| Formula | System | Functional | Remark | Result |
|---|---|---|---|---|
| Mo(111) with adsorbed HCHO | - | r²SCAN+rVV10//rev-vdW-DF2 | the same calculation in rev-vdW-DF2 missed its lab check | adsorbate binding energy (negative = attractive) -2.46 eV; formation energy E_f with respect to gaseous CH₄, H₂O and H₂ 0.15 eV |
| hydroxylated α-cristobalite SiO₂(101) (single silanols, 4.9 OH/nm²) | C atom (in C3H9OSi; bonded to 3 H and Si; one of 2 alike) of the adsorbed product of the step O-SiMe3* + H2O2 → O-SiMe2(OMe)* + H2O (earlier: SiMe3(NMe2) binds at O-H and loses NMe2 as HNMe2), areal coverage of 0.61 per square nanometer | PBEsol ΔSCF on r²SCAN+rVV10 geometries | not checked against measurements; the product may have lower forms | E_B(C 1s) − E_B(C 1s of C bonded to 3 H and one Si in SiMe3(NMe2) gas) 0.13 eV |